Calculated properties

## La$_{2}$ScRh$_{4}$Ge$_{3}$ [C222, No. 21]
DFT-HSE06 results
DOS within ~0.4 eV of E$_{F}$: 0.439 states/eV per atom